Simulation summary

According to HSE06, a Pt atom occupying a Ga lattice site (Pt_Ga) in beta-Ga2O3 (charge 0, spin 1/2, on the Ga site with 6 O at a mean 2.00 Å, about C1 symmetry, nucleus: O with 3 Ga at 1.89 to 2.11 Å and 1 Pt at 2.06 Å, 2.06 Å from the atom with the most spin) has a principal component of A(¹⁷O) with the smallest absolute value of -9.55 MHz, a principal component of A(¹⁷O) with the second-largest magnitude of -9.74 MHz, a ¹⁷O principal hyperfine coupling constant (largest in magnitude) of -18.4 MHz and a core contribution to the ¹⁷O Fermi contact term of 1.66 MHz.

At the HSE06 level, a complex of a La atom occupying an Al lattice site and a La atom occupying an Al lattice site (La_Al–La_Al) in sapphire (Al2O3) (charge +1, spin 1/2, about C1 symmetry, nucleus: O with 2 Al at 1.88 to 1.94 Å and 2 La at 2.20 to 2.41 Å, 2.16 Å from the atom with the most spin) shows a principal component of A(¹⁷O) with the smallest absolute value of -1.85 MHz, a principal component of A(¹⁷O) with the second-largest magnitude of -2.50 MHz, a ¹⁷O principal hyperfine coupling constant (largest in magnitude) of -200 MHz and a core contribution to the ¹⁷O Fermi contact term of 55.5 MHz.